r2SCAN+SOC gives a neutral Bi interstitial in Sc$_{10}$Ga$_3$Bi$_3$ [P$\bar{6}$2m] (32-atom cell) an average DOS within approximately ±0.4 eV of the Fermi level of 0.768 states/eV per atom.

PBEsol gives a neutral Cu antisite on the Sn site in BaCuSn [P$\bar{6}$m2] (24-atom cell) an average DOS within approximately ±0.4 eV of the Fermi level of 0.647 states/eV per atom.